When an In atom (neighbours O at 2.06, 2.10, 2.11, 2.17 and 2.30 Å; nearest metal Ga at 2.92 Å; 4.73 Å from the defect) at an O vacancy (charge +1; the missing O was bonded to 2 In and 1 Ga; nearest metals Ga at 1.9 Å, In at 2.1 Å, In at 2.4 Å, Ga at 3.0 Å and Ga at 3.4 Å) in amorphous indium-gallium oxide (1:2 In:Ga) is calculated with DFT (r2SCAN) (remark: a learned potential made the glass; this form is never the stable one in HSE06), the s-like net spin within the atom's PAW radius is 0.004 electrons, the p-electron spin moment of the atom within its PAW sphere is 0.003 electrons and the net spin of d character in the atom's projector augmented-wave sphere is 0.001 electrons.
When an In atom (neighbours O at 2.03, 2.16, 2.28 and 2.40 Å; nearest metal Ga at 3.04 Å; 1.73 Å from the defect) with the most spin in its sphere at an O vacancy holding one H (charge 0; as H on metal; the missing O was bonded to 2 In and 1 Ga; nearest metals In at 1.7 Å, In at 2.0 Å, Ga at 2.2 Å, Zn at 3.4 Å and Zn at 3.5 Å) in amorphous phase of In-Ga-Zn-O with 1:3:2 cation stoichiometry is calculated with LAK on r²SCAN geometries (remark: a learned potential made the glass; this form is never the stable one in HSE06), the s-like net spin within the atom's PAW radius is 0.156 electrons, the p-electron spin moment of the atom within its PAW sphere is 0.097 electrons and the net spin of d character in the atom's projector augmented-wave sphere is -0.001 electrons.
When a Zn atom (neighbours O at 1.90, 1.93, 1.98 and 2.02 Å; nearest metal Zn at 2.73 Å; 4.25 Å from the defect) at an O vacancy (charge +1; the missing O was bonded to 1 Ga and 3 Zn; nearest metals Ga at 1.7 Å, Zn at 1.8 Å, Zn at 2.8 Å, Zn at 2.8 Å and Zn at 3.1 Å) in amorphous gallium-zinc oxide (1:5 Ga:Zn) is calculated with DFT (r2SCAN) (remark: a learned potential made the glass; this form is never the stable one in HSE06), the s-like net spin within the atom's PAW radius is 0.004 electrons, the p-electron spin moment of the atom within its PAW sphere is 0.004 electrons and the net spin of d character in the atom's projector augmented-wave sphere is 0.002 electrons.
We ran LAK on r²SCAN geometries on an O atom (neighbours In at 2.05 Å (which has 3 O), In at 2.10 Å (6 O), In at 2.19 Å (6 O); 3.58 Å from the defect) at an O vacancy holding one H (charge 0; as H on metal; the missing O was bonded to 2 In and 2 Zn; nearest metals In at 2.0 Å, Zn at 2.0 Å, In at 2.2 Å, Zn at 2.7 Å and Ga at 3.6 Å) in amorphous phase of In-Ga-Zn-O with 5:1:6 cation stoichiometry (remark: a learned potential made the glass; this form is never the stable one in HSE06) and found that its s-like net spin within the atom's PAW radius is 0.004 electrons and its p-electron spin moment of the atom within its PAW sphere is 0.069 electrons.
When an In atom (neighbours O at 2.07, 2.09, 2.20, 2.22 and 2.32 Å; nearest metal Zn at 2.82 Å; 5.71 Å from the defect) at an O vacancy holding one H (charge 0; as H on metal; the missing O was bonded to 1 In, 1 Ga and 1 Zn; nearest metals Zn at 2.1 Å, Ga at 2.2 Å, In at 2.3 Å, Zn at 2.8 Å and In at 3.0 Å) in a-InGaZnO<sub>4</sub> (low density, 5.24 g/cc) is calculated with HSE06 on r²SCAN geometries (remark: a learned potential made the glass; this form is never the stable one in HSE06), the s-like net spin within the atom's PAW radius is 0.002 electrons, the p-electron spin moment of the atom within its PAW sphere is 0.000 electrons and the net spin of d character in the atom's projector augmented-wave sphere is 0.000 electrons.
When an O atom (neighbours In at 2.07 Å (which has 3 O), In at 2.16 Å (6 O), In at 2.28 Å (6 O), In at 2.36 Å (6 O); 3.08 Å from the defect) at an O vacancy (charge +1; the missing O was bonded to 3 In; nearest metals In at 1.8 Å, In at 2.0 Å, In at 2.2 Å, In at 3.6 Å and In at 3.6 Å) in amorphous In-Zn oxide (In:Zn = 5:1) is calculated with HSE06 on r²SCAN geometries (remark: a learned potential made the glass; this form is never the stable one in HSE06), the s-like net spin within the atom's PAW radius is 0.004 electrons and the p-electron spin moment of the atom within its PAW sphere is 0.062 electrons.
We ran HSE06 on r²SCAN geometries on an In atom (neighbours O at 2.06, 2.20, 2.20, 2.22 and 2.24 Å; nearest metal Zn at 3.39 Å; 5.4 Å from the defect) at an O vacancy (charge +1; the missing O was bonded to 1 In and 3 Zn; nearest metals In at 1.9 Å, Zn at 2.2 Å, Zn at 2.5 Å, Zn at 2.5 Å and In at 3.3 Å) in amorphous indium-zinc oxide (1:3 In:Zn) (remark: a learned potential made the glass; it may ionize in a larger cell; this form is never the stable one in HSE06) and found that its s-like net spin within the atom's PAW radius is 0.003 electrons, its p-electron spin moment of the atom within its PAW sphere is 0.000 electrons and its net spin of d character in the atom's projector augmented-wave sphere is 0.000 electrons.
We ran DFT (r2SCAN) on an H atom (neighbours Zn at 2.03 Å (which has 4 O), Zn at 2.06 Å (4 O); nearest O at 2.22 and 2.51 Å) with the most spin in its sphere at interstitial H (charge 0; as H on metal; nearest metals Zn at 2.0 Å, Zn at 2.1 Å, Ga at 2.8 Å, Zn at 2.9 Å and Ga at 3.0 Å) in amorphous In-Ga-Zn oxide (In:Ga:Zn = 2:2:1) (remark: a learned potential made the glass; this form is never the stable one in HSE06) and found that its s-like net spin within the atom's PAW radius is 0.305 electrons.
When an O atom (neighbours Ga at 1.88 Å (which has 4 O), Ga at 1.93 Å (5 O), Zn at 1.97 Å (3 O); 3.16 Å from the defect) at an O vacancy (charge +1; the missing O was bonded to 4 Zn; nearest metals Zn at 1.7 Å, Zn at 1.7 Å, Zn at 2.2 Å, Zn at 3.2 Å and Zn at 3.3 Å) in amorphous gallium-zinc oxide (1:2 Ga:Zn) is calculated with LAK on r²SCAN geometries (remark: a learned potential made the glass; the structure isn't a minimum in HSE06; this form is never the stable one in HSE06), the s-like net spin within the atom's PAW radius is 0.005 electrons and the p-electron spin moment of the atom within its PAW sphere is 0.038 electrons.
We ran HSE06 on r²SCAN geometries on an In atom (neighbours O at 2.09, 2.09, 2.10, 2.15 and 2.33 Å; nearest metal Zn at 3.11 Å; 4.37 Å from the defect) at an O vacancy (charge +1; the missing O was bonded to 4 In; nearest metals In at 1.9 Å, In at 2.0 Å, In at 2.5 Å, Zn at 2.9 Å and In at 3.0 Å) in amorphous indium-zinc oxide (1:2 In:Zn) (remark: a learned potential made the glass; it may ionize in a larger cell; this form is never the stable one in HSE06) and found that its s-like net spin within the atom's PAW radius is 0.001 electrons, its p-electron spin moment of the atom within its PAW sphere is 0.000 electrons and its net spin of d character in the atom's projector augmented-wave sphere is 0.000 electrons.
We ran HSE06 on r²SCAN geometries on an In atom (neighbours O at 2.08, 2.15, 2.17, 2.19, 2.21 and 2.28 Å; nearest metal Ga at 3.00 Å; 4.9 Å from the defect) at an O vacancy (charge +1; the missing O was bonded to 1 In, 1 Ga and 1 Zn; nearest metals Ga at 1.9 Å, In at 2.1 Å, Zn at 2.1 Å, Zn at 3.4 Å and Ga at 3.5 Å) in amorphous phase of In-Ga-Zn-O with 1:2:1 cation stoichiometry (remark: a learned potential made the glass; this form is never the stable one in HSE06) and found that its s-like net spin within the atom's PAW radius is 0.004 electrons, its p-electron spin moment of the atom within its PAW sphere is 0.003 electrons and its net spin of d character in the atom's projector augmented-wave sphere is 0.002 electrons.
We ran HSE06 on r²SCAN geometries on an O atom (neighbours Zn at 1.91 Å (which has 4 O), Zn at 1.91 Å (4 O), In at 2.07 Å (6 O); H at 2.29 Å; 2.29 Å from the defect) at interstitial H (charge 0; as H on metal; nearest metals Zn at 1.8 Å, In at 2.0 Å, Zn at 2.8 Å, Zn at 2.9 Å and Zn at 3.0 Å) in amorphous indium-zinc oxide (1:5 In:Zn) (remark: a learned potential made the glass; the structure isn't a minimum in HSE06; this form is never the stable one in HSE06) and found that its s-like net spin within the atom's PAW radius is 0.005 electrons and its p-electron spin moment of the atom within its PAW sphere is 0.124 electrons.
When a Zn atom (neighbours O at 1.84, 1.91 and 2.05 Å; nearest metal Zn at 2.87 Å; 2.02 Å from the defect) at an O vacancy (charge +1; the missing O was bonded to 2 Ga and 2 Zn; nearest metals Ga at 1.7 Å, Zn at 2.0 Å, Ga at 2.5 Å, Zn at 2.7 Å and Zn at 2.9 Å) in amorphous gallium-zinc oxide (1:1 Ga:Zn) is calculated with HSE06 on r²SCAN geometries (remark: a learned potential made the glass; this form is never the stable one in HSE06), the s-like net spin within the atom's PAW radius is 0.015 electrons, the p-electron spin moment of the atom within its PAW sphere is 0.029 electrons and the net spin of d character in the atom's projector augmented-wave sphere is 0.012 electrons.
When an H atom (neighbours Zn at 1.76 Å (which has 4 O), Zn at 1.88 Å (5 O); nearest O at 2.26 and 2.57 Å) at interstitial H (charge 0; as H on metal; nearest metals Zn at 1.8 Å, Zn at 1.9 Å, Zn at 2.9 Å, Zn at 2.9 Å and Ga at 3.2 Å) in amorphous phase of In-Ga-Zn-O with 1:1:4 cation stoichiometry is calculated with LAK on r²SCAN geometries (remark: a learned potential made the glass; this form is never the stable one in HSE06), the s-like net spin within the atom's PAW radius is 0.208 electrons.
When an O atom (neighbours Zn at 1.99 Å (which has 4 O), Ga at 2.00 Å (4 O), Zn at 2.09 Å (4 O), In at 2.17 Å (4 O); 2.26 Å from the defect) at an O vacancy (charge +1; the missing O was bonded to 2 In and 1 Ga; nearest metals Ga at 1.8 Å, In at 2.2 Å, In at 2.2 Å, Ga at 3.3 Å and Ga at 3.5 Å) in amorphous phase of In-Ga-Zn-O with 1:1:2 cation stoichiometry is calculated with LAK on r²SCAN geometries (remark: a learned potential made the glass; it may ionize in a larger cell; this form is never the stable one in HSE06), the s-like net spin within the atom's PAW radius is 0.009 electrons and the p-electron spin moment of the atom within its PAW sphere is 0.052 electrons.
We ran LAK on r²SCAN geometries on an In atom (neighbours O at 2.02, 2.14, 2.15, 2.20 and 2.20 Å; nearest metal Zn at 2.85 Å; 2.49 Å from the defect) at an O vacancy (charge +1; the missing O was bonded to 1 In, 1 Ga and 2 Zn; nearest metals Ga at 1.8 Å, Zn at 2.2 Å, Zn at 2.3 Å, In at 2.5 Å and Zn at 3.5 Å) in amorphous phase of In-Ga-Zn-O with 2:1:3 cation stoichiometry (remark: a learned potential made the glass; this form is never the stable one in HSE06) and found that its s-like net spin within the atom's PAW radius is 0.001 electrons, its p-electron spin moment of the atom within its PAW sphere is 0.001 electrons and its net spin of d character in the atom's projector augmented-wave sphere is 0.003 electrons.
We ran DFT (r2SCAN) on an O atom (neighbours In at 2.12 Å (which has 6 O), In at 2.12 Å (4 O), In at 2.14 Å (4 O), In at 2.23 Å (6 O); 2.61 Å from the defect) at an O vacancy (charge +1; the missing O was bonded to 4 In; nearest metals In at 2.0 Å, In at 2.3 Å, In at 2.4 Å, In at 2.6 Å and In at 3.7 Å) in amorphous phase of In-Ga-Zn-O with 5:1:3 cation stoichiometry (remark: a learned potential made the glass; it may ionize in a larger cell; this form is never the stable one in HSE06) and found that its s-like net spin within the atom's PAW radius is 0.008 electrons and its p-electron spin moment of the atom within its PAW sphere is 0.060 electrons.
When an O atom (neighbours Ga at 1.83 Å (which has 4 O), Ga at 1.84 Å (3 O), Ga at 1.92 Å (5 O); 2.9 Å from the defect) at an O vacancy (charge +1; the missing O was bonded to 3 Ga; nearest metals Ga at 1.7 Å, Ga at 2.1 Å, Ga at 2.4 Å, Ga at 3.2 Å and Ga at 3.4 Å) in amorphous Ga2O3 is calculated with HSE06 on r²SCAN geometries (remark: a learned potential made the glass; this form is never the stable one in HSE06), the s-like net spin within the atom's PAW radius is 0.010 electrons and the p-electron spin moment of the atom within its PAW sphere is 0.038 electrons.
We ran HSE06 on r²SCAN geometries on a Ga atom (neighbours O at 1.82, 1.86 and 1.95 Å; nearest metal Ga at 2.79 Å; 1.83 Å from the defect) with the most spin in its sphere at an O vacancy (charge +1; the missing O was bonded to 3 Ga; nearest metals Ga at 1.8 Å, Ga at 2.2 Å, Ga at 2.2 Å, Ga at 2.7 Å and Ga at 3.4 Å) in amorphous indium-gallium oxide (1:5 In:Ga) (remark: a learned potential made the glass; this form is never the stable one in HSE06) and found that its s-like net spin within the atom's PAW radius is 0.165 electrons, its p-electron spin moment of the atom within its PAW sphere is 0.120 electrons and its net spin of d character in the atom's projector augmented-wave sphere is 0.004 electrons.
We ran HSE06 on r²SCAN geometries on an O atom (neighbours Ga at 1.80 Å (which has 3 O), Ga at 2.04 Å (5 O), Ga at 2.09 Å (5 O); 2.95 Å from the defect) at an O vacancy (charge +1; the missing O was bonded to 3 Ga and 1 Zn; nearest metals Ga at 1.6 Å, Ga at 1.9 Å, Zn at 2.6 Å, Ga at 2.8 Å and Ga at 3.6 Å) in amorphous gallium-zinc oxide (5:1 Ga:Zn) (remark: a learned potential made the glass; this form is never the stable one in HSE06) and found that its s-like net spin within the atom's PAW radius is 0.005 electrons and its p-electron spin moment of the atom within its PAW sphere is 0.108 electrons.
When a Zn atom (neighbours O at 1.93, 1.96, 2.05 and 2.06 Å; H at 1.87 Å; nearest metal Zn at 2.77 Å; 1.87 Å from the defect) at interstitial H (charge 0; as H on metal; nearest metals Zn at 1.6 Å, Zn at 1.9 Å, In at 2.4 Å, Zn at 3.1 Å and Zn at 3.2 Å) in amorphous In-Zn oxide (In:Zn = 1:1) is calculated with HSE06 on r²SCAN geometries (remark: a learned potential made the glass; the structure isn't a minimum in HSE06; this form is never the stable one in HSE06), the s-like net spin within the atom's PAW radius is -0.009 electrons, the p-electron spin moment of the atom within its PAW sphere is -0.006 electrons and the net spin of d character in the atom's projector augmented-wave sphere is 0.040 electrons.
When an In atom (neighbours O at 2.07, 2.10, 2.15, 2.19 and 2.31 Å; nearest metal Ga at 3.18 Å; 5.01 Å from the defect) at an O vacancy (charge +1; the missing O was bonded to 1 Ga and 3 Zn; nearest metals Ga at 1.8 Å, Zn at 1.9 Å, Zn at 2.3 Å, Zn at 2.7 Å and Zn at 3.0 Å) in amorphous In-Ga-Zn oxide (In:Ga:Zn = 1:3:6) is calculated with DFT (r2SCAN) (remark: a learned potential made the glass; this form is never the stable one in HSE06), the s-like net spin within the atom's PAW radius is 0.002 electrons, the p-electron spin moment of the atom within its PAW sphere is 0.001 electrons and the net spin of d character in the atom's projector augmented-wave sphere is 0.001 electrons.
When an In atom (neighbours O at 2.08, 2.09, 2.12, 2.16 and 2.17 Å; nearest metal In at 3.28 Å; 4.8 Å from the defect) at an O vacancy (charge +1; the missing O was bonded to 3 In; nearest metals In at 2.1 Å, In at 2.4 Å, In at 3.2 Å, In at 3.3 Å and Ga at 3.5 Å) in amorphous In-Ga-Zn oxide (In:Ga:Zn = 3:2:1) is calculated with HSE06 on r²SCAN geometries (remark: a learned potential made the glass; it may ionize in a larger cell; this form is never the stable one in HSE06), the s-like net spin within the atom's PAW radius is 0.011 electrons, the p-electron spin moment of the atom within its PAW sphere is 0.003 electrons and the net spin of d character in the atom's projector augmented-wave sphere is 0.001 electrons.
When an In atom (neighbours O at 2.05, 2.05, 2.16, 2.19, 2.20 and 2.56 Å; nearest metal Ga at 3.02 Å; 4.53 Å from the defect) at an O vacancy (charge +1; the missing O was bonded to 2 Ga; nearest metals Ga at 1.9 Å, Ga at 2.4 Å, Zn at 2.7 Å, Ga at 2.9 Å and Zn at 3.0 Å) in amorphous phase of In-Ga-Zn-O with 1:4:1 cation stoichiometry is calculated with DFT (r2SCAN) (remark: a learned potential made the glass; this form is never the stable one in HSE06), the s-like net spin within the atom's PAW radius is 0.004 electrons, the p-electron spin moment of the atom within its PAW sphere is 0.000 electrons and the net spin of d character in the atom's projector augmented-wave sphere is 0.001 electrons.
When an In atom (neighbours O at 2.04, 2.06, 2.20, 2.25, 2.43 and 2.45 Å; nearest metal Zn at 2.94 Å; 5.48 Å from the defect) at an O vacancy holding one H (charge 0; as H on metal; the missing O was bonded to 3 In and 1 Ga; nearest metals In at 1.8 Å, In at 1.9 Å, In at 2.5 Å, In at 3.3 Å and In at 3.4 Å) in amorphous phase of In-Ga-Zn-O with 4:1:1 cation stoichiometry is calculated with DFT (r2SCAN) (remark: a learned potential made the glass; it may ionize in a larger cell; this form is never the stable one in HSE06), the s-like net spin within the atom's PAW radius is 0.002 electrons, the p-electron spin moment of the atom within its PAW sphere is 0.001 electrons and the net spin of d character in the atom's projector augmented-wave sphere is 0.001 electrons.
We ran DFT (r2SCAN) on an In atom (neighbours O at 2.06, 2.07, 2.23 and 2.26 Å; nearest metal In at 2.89 Å; 2.14 Å from the defect) with the most spin in its sphere at an O vacancy (charge +1; the missing O was bonded to 3 In; nearest metals In at 2.1 Å, In at 2.1 Å, In at 2.5 Å, Zn at 2.9 Å and In at 3.3 Å) in amorphous phase of In-Ga-Zn-O with 4:2:3 cation stoichiometry (remark: a learned potential made the glass; it may ionize in a larger cell; this form is never the stable one in HSE06) and found that its s-like net spin within the atom's PAW radius is 0.061 electrons, its p-electron spin moment of the atom within its PAW sphere is 0.026 electrons and its net spin of d character in the atom's projector augmented-wave sphere is 0.013 electrons.